An Al atom (bonded to 1 F at 1.66 Å and 3 O at 1.74 to 1.81 Å; bonded to the added F; 1.9 Å into the amorphous Al2O3 from the interface) at an O dangling bond (backed by one Al) with F in place of the O (charge 0; 0.8 Å into the amorphous Al2O3 from the interface) in a stack of a-Al2O3/1L-MoS2 heterostructure was studied in PBEsol ΔSCF on HSE06+D3(BJ) geometries (remark: atoms' shifts narrowly missed their lab check; one small model of the interface; the frozen core made Al's shifts 12% off in test molecules), where its Al 2p binding energy shift relative to the average inside the defect-free amorphous Al2O3 equals 0.82 eV, its initial-state component of the Al 2p binding-energy shift, referenced to the average peak position inside the pristine a-Al2O3 equals 0.70 eV and its Al 2p final-state shift, referenced to the mean peak position in the interior of the pristine amorphous Al2O3 equals 0.12 eV. an O vacancy near the interface of amorphous HfO2 on amorphous SiO2 (1.2 Å into the amorphous HfO2 from interface 1, total charge +1, reaction: H in the O vacancy → the vacancy + H on a nearby anion) was studied in DFT-HSE06 (remark: one path at one site in one model; not checked against measurements), where its forward reaction barrier equals 2.98 eV. Ti substituting for one Pd atom at a depth of 4.5 Å in Pd(111) was studied in r2SCAN+rVV10 on rescaled rev-vdW-DF2 geometries (remark: the same calculation in rev-vdW-DF2 missed its lab check on pure metals), where its substitutional formation energy E_form (Ti supplied by solid titanium, Pd removed to solid palladium) equals -3.51 eV. I on Ge's site in diamond-cubic Ge in Fd-3m (in the growth that favours it most, with chemical potentials relative to the elements of -1.06 eV for I and 0 eV for Ge) was studied in r2SCAN with HSE06 band edges (remark: an unsure finite-size correction; not converged with the cell's size; not checked against measurements), where its formation energy at the VBM for charge state -1 equals 5.79 eV and its formation energy at the VBM for charge state -2 equals 6.54 eV. gaseous GeCl3(NH2)⁻ (doublet, anion of: aminotrichlorogermane) was studied in ωB97X-D3(BJ), where its maximum Hirshfeld spin population on a single Cl atom equals 0.20 and its Hirshfeld spin density on the amido ligand equals 0.04. the gas-phase dissociative electron attachment e⁻ + GeCl3(NHMe) → GeCl3 + NHMe⁻ was studied in PBE0-D3(BJ)//ωB97X-D3(BJ) (remark: not checked against measurements), where its thermodynamic threshold energy at 0 K equals 2.88 eV. Within r2SCAN+rVV10, a free-standing (111) film of 5 cation layers cut from polar orthorhombic (Pca21) ZrO2 (polar axis c, with 1 H2O taken up on each face and 1 × (H⁺ taken off on the positive face and H⁺ added on the negative face) per 46 Å² cell) (remark: not checked against measurements) is found to have a mean length of the bonds from OH to its 2 coordinating metal ions at the negative polar termination of 2.19 Å and an average Bader charge qB of OH bridging 2 cations on the negatively polarised face of -0.70 e. C on F's site in α-AlF3 in R-3c was studied in DD-RSH-CAM (remark: the host's gap may be too wide), where its E(0/-1) - E_VBM equals 10.20 eV, its E_CBM - E(0/-1) equals 5.32 eV, its E(-1/-2) - E_VBM equals 13.01 eV, its E_CBM - E(-1/-2) equals 2.51 eV, its E(-2/-3) - E_VBM equals 13.66 eV and its E_CBM - E(-2/-3) equals 1.86 eV. the gas-phase reaction Mo(CH2CHCH2)4 → Mo(CH2CHCH2)2 + CH2CHCH2CH2CHCH2 was studied in CCSD(T)//PBE0-D3(BJ) (remark: not checked against measurements; a ground state's spin is unsure), where its enthalpy change for the reaction at 298 K equals 252.6 kJ mol⁻¹. Within transition-state theory with Eckart tunneling on PW6B95-D3(BJ)//ωB97X-D3(BJ), the gas-phase conversion of GeH4 to GeH3SiH3 via silylation by SiH4 with release of H2 (remark: not checked against measurements) is found to have a log₁₀[k∞(100 °C)/(cm³ molec⁻¹ s⁻¹)] of -49.8, a log₁₀[k∞(200 °C)/(cm³ molec⁻¹ s⁻¹)] of -42.0, a log₁₀[k∞(300 °C)/(cm³ molec⁻¹ s⁻¹)] of -36.6 and a log₁₀[k∞(400 °C)/(cm³ molec⁻¹ s⁻¹)] of -32.8. The reaction [C4H9S]* + Hf(NMe2)4 → NMe2* + [C4H9S]Hf(NMe2)3 (Hf(NMe2)4 = tetrakis(dimethylamido)hafnium) at a full inhibitor layer of butanethiol (bound by BuSH → C4H9S* + H*; 0.7 per nm²) on dried a-SiO2 with strained, exposed Si sites and 1.4 free OH/nm² (1.45 nm² cell, gas at 10 Pa) was studied in transition-state theory on rev-vdW-DF2//r2SCAN+rVV10 (remark: not checked against measurements; an unconfirmed saddle; one patch of a glass that a learned potential made; the separated products may be too high; the slab has a lower form; with estimated vibrations), where its log10(net TOF / s⁻¹) at 150 °C, without competing reactions equals -5.6, its log10(net TOF / s⁻¹) at 250 °C, without competing reactions equals -5.8 and its log10(net TOF / s⁻¹) at 350 °C, without competing reactions equals -6.1. Within rev-vdW-DF2, Zn on Mo's site in free-standing monolayer 2H-MoSe2 (remark: such values missed their lab check) is found to have an E(-1/-2) - E_VBM of 1.74 eV, an E_CBM - E(-1/-2) of -0.24 eV and an ε(-1/-2) − E_vac of -3.80 eV. a free-standing (101) film of 6 cation layers cut from tetragonal (P42/nmc) HfO2 (indexed on a 3.6 × 3.6 × 5.2 Å cell, bare, doped with 1 Ca for Hf and 1 O vacancy per 45 Å² cell, dopants in the outermost cation layer) was studied in one-shot HSE06 on r2SCAN+rVV10 orbitals and geometries (remark: not checked against measurements; includes the doped film's leaving its phase; the k-mesh can miss a band edge), where its ionization energy (IE) on the side nearer the dopant atoms equals 7.38 eV, its ionization energy at the surface far from the dopants equals 5.76 eV, its EEA at the dopant-side face equals 3.36 eV, its electron affinity of the far surface equals 1.74 eV and its calculated bandgap (counting any surface states) equals 4.02 eV. Within DFT (LDA), wurtzite AlN doped with 4.17% B on the cation sites ((0001) film at +2% biaxial strain, one quasi-random Al46B2N48 cell, uniform polarization reversal through the layered hexagonal structure) (remark: not checked against measurements) is found to have a ferroelectric switching barrier of 268.7 meV per formula unit and a relative energy of the reversed state (initial state = 0, dopants not redistributed) of 0.0 meV per formula unit. gaseous Zn(nBu) (name: butylzinc) was studied in ωB97M-V//ωB97X-D3(BJ), where its Zn 4s weight in the hole orbital created by vertical ionization equals 48 %, its C 2p weight in the hole orbital created by vertical ionization equals 30 %, its C 2s weight in the hole orbital created by vertical ionization equals 5 %, its ionized-orbital character not attributable to occupied free-atom shells (vertical ionization) equals 13 % and its RMS radius of the vertically ionized orbital equals 2.0 Å. Within PBEsol (partly with r2SCAN force constants) + T-matrix and Boltzmann transport, Ca on the Si site in 4H-silicon carbide in No. 186 (4H polytype, quasi-cubic (k) Si site, charge +1, 3 unpaired electrons, no free-carrier scattering, 1e20 defects/cm³) (remark: the same calculation in r2SCAN missed its lab check on dopants that give free carriers; the defect's scattering is probably a little low; leaves out scattering by the defect's spin or reorientation; from a small supercell, whose images affect the defect strongly) is found to have a ⟨τph-def⁻¹⟩ at 2 THz of 1.8 ns⁻¹, a ⟨τph-def⁻¹⟩ at 3 THz of 22 ns⁻¹, a ⟨τph-def⁻¹⟩ at 4 THz of 480 ns⁻¹, a ⟨τph-def⁻¹⟩ at 6 THz of 74 ns⁻¹, a ⟨τph-def⁻¹⟩ at 8 THz of 110 ns⁻¹ and a ⟨τph-def⁻¹⟩ at 12 THz of 110 ns⁻¹. Within binary-encounter-Bethe (BEB) theory on Hartree-Fock orbitals with an ωB97M-V threshold, gaseous Si(vinyl)F (name: fluoro(vinyl)silicon) (remark: not checked against measurements) is found to have a peak electron-impact total ionization cross section (TICS) of 8.68 Å² and an E(σ_max) for electron-impact ionization of 74 eV. Sr-substituted m-phase Hf0.75Zr0.25O2 (P21/c) with a Sr cation fraction of 3.12% and a compensating O-vacancy fraction of 1.56% (stress-free, one quasi-random Hf23Zr8SrO63 cell) was studied in DFT-HSE06 (remark: not checked against measurements), where its one third of the trace of the optical dielectric tensor equals 4.28. Within DFT-r2SCAN, a Zn atom (bonded to 4 O at 1.95 to 2.00 Å) in amorphous In-Ga-Zn-O (In:Ga:Zn = 5:1:6) (defect-free, quenched sample 4) (remark: such values missed their lab check; a learned potential made the glass) is found to have a ⁶⁷Zn NQCC (C_Q) of 21.2 MHz and an EFG asymmetry parameter η of 0.69. Within CCSD(T)//ωB97X-D3(BJ), the gas-phase reaction e + GaCl(NH2)2 → NH2⁺ + GaCl(NH2) + 2e (remark: not checked against measurements) is found to have a thermodynamic threshold energy at 0 K of 14.97 eV. Within optB88-vdW//rev-vdW-DF2, the reaction Ru(cymene)(chd)* → Ru(cyclo[C(CH(CH2)(CH3))CHCHC(CH3)CHCH])(chd)* + H* on Ru(10-15) (chd: 1,3-cyclohexadiene, cymene: p-cymene) (remark: the same calculation in rev-vdW-DF2 missed its lab check) is found to have an activation energy (Ea) relative to the adsorbed reactant state of 0.80 eV and a transition-state level on the energy profile, with the gas-phase reactant as zero of -4.71 eV. gaseous AsHBr2 (name: dibromoarsine) was studied in ωB97X-D3(BJ), where its Hirshfeld charge on As equals 0.24 e, its Hirshfeld charge on H equals 0.00 e and its Hirshfeld (stockholder) charge of each Br atom equals -0.12 e. Be at a substitutional site in silicon (in its lowest form at each charge) was studied in DD-r2SCAN (remark: the spin is unsure), where its defect relaxation volume for q = 0 equals -5.8 Å³, its strain derivative of the formation energy in charge state 0 under tensile biaxial strain in the (001) plane equals 45 meV/%, its lowest slope of formation energy vs. tensile strain among defect orientations, uniaxial stress along [110], charge 0 equals -6 meV/% and its maximum ∂E_form/∂ε over orientations, uniaxial tension along [110] with lateral relaxation, charge state 0 equals 48 meV/%. Within ωB97X-D3(BJ), gaseous Mo((CH3)3CNH)F5 is found to have an electric dipole magnitude of 5.87 D. the intermediate in the aqueous cleavage of the Si-O bond of Si(OH)-O at a bridgehead of the cage Si(OSiH2O)3SiH (a cluster model of SiO2) by HF2⁻ (3 further explicit waters, etchant at 1 mol/L, associative path; at this point: adduct) was studied in ωB97M-V/SMD//B3LYP-D4, where its Si-O WBO (bond to leaving group) equals 0.49, its charge of the central Si in Knizia's intrinsic atomic orbital scheme equals 1.90 e, its IAO partial charge of the leaving oxygen atom equals -1.01 e and its Wiberg bond index of the newly formed Si–F bond equals 0.49. BCl3 adsorbed on TiN(111), with a full layer of O in the places of the next N, and H on one O in three (coverage 1.08 per nm², intact) was studied in r2SCAN+rVV10 (remark: an idealized termination), where its d_min(B_ads-O_surf) equals 1.47 Å, its shortest H···Cl hydrogen-bond distance (surface O-H donor) equals 1.98 Å and its largest change in B-Cl bond length on adsorption equals 0.145 Å. wurtzite GaN with Lu on 33.3% of the cation sites (stress-free, one quasi-random Ga32Lu16N48 cell) was studied in DFT-PBEsol (remark: the same calculation in r2SCAN+rVV10 missed its lab check), where its ε∞ perpendicular to c equals 6.33 and its ion-clamped dielectric constant parallel to c equals 6.52. Within optB88-vdW//rev-vdW-DF2, the reaction CH3OH* → CH3* + OH* on Rh(111) precovered with 9.9 CO per nm² (1.01 nm² cell) (remark: the same calculation in rev-vdW-DF2 missed its lab check on clean surfaces' barriers; the barrier may be too high, as the path starts above the reactants' lowest state) is found to have an activation energy (Ea) relative to the adsorbed reactant state of 2.06 eV, a reverse activation barrier from the separately adsorbed products of 1.46 eV, a transition-state level on the energy profile, with the gas-phase reactant as zero of 1.28 eV and a transition-state destabilisation relative to the clean surface, both energies referenced to the gas (positive = less stable) of 0.15 eV. Within r2SCAN+rVV10, the etch step (*Ge)(*GeH)(*Si)Si(OH) + H2O(g) + H2O(g) → (*Ge)(*GeH)Si(OH)2 + *SiH + H2O(g) (H2O breaking the Si-Si back bond, with a second H2O as the proton's relay) on (2×1)-reconstructed Si0.5Ge0.5(100) surface with each dimer atom terminated by one hydrogen atom (at the Si that starts bonded to O at 1.66, Si at 2.36, Ge at 2.41 and Ge at 2.47 Å, whose 2.36 Å bond breaks, 1.22 nm² cell) (remark: not checked against measurements; one random arrangement of the alloy) is found to have a combined adsorption energy E_ads of both molecules in the pre-reaction complex (negative if favourable) of -1.00 eV, an E_rxn (non-interacting products minus non-interacting reactants) of -0.52 eV, a net energy change from separated reactants to separated products at the best site located of -0.58 eV, a relative energy of the adsorbed product state (separated reactants = 0) of -0.95 eV and a desorption energy of the gas-phase product of 0.42 eV. Within r2SCAN-D4//ωB97X-D3(BJ), the gas-phase DEA reaction e⁻ + BS → B + S⁻ (remark: not checked against measurements) is found to have a thermodynamic threshold energy at 0 K of 3.98 eV. HfO2:(Sc,W) in the polar Pca2₁ phase, on 6.25% and 3.12% of cation sites respectively (stress-free, one quasi-random Hf29Sc2WO64 cell, single domain, axis 1 the long one and 3 along the polarization as counted from fluorite) was studied in DFT-PBEsol (remark: not checked against measurements), where its d33 piezoelectric coefficient equals -2.0 pm/V, its d31 piezoelectric coefficient equals -3.6 pm/V, its d32 piezoelectric coefficient equals -1.9 pm/V, its d15 piezoelectric coefficient equals -3.1 pm/V, its d24 piezoelectric coefficient equals 7.6 pm/V and its thin-film piezoelectric coefficient d33,f along c, substrate-clamped equals -3.64 pm/V. Within ωB97X-D3(BJ), the transition state of the gas-phase oxidative addition Ru(CO)3 + H2O → RuH(OH)(CO)3 (singlet path) is found to have an absolute value of the imaginary frequency of 1274 cm⁻¹ and a Hirshfeld partial charge summed over the first reactant's atoms of 0.15 e.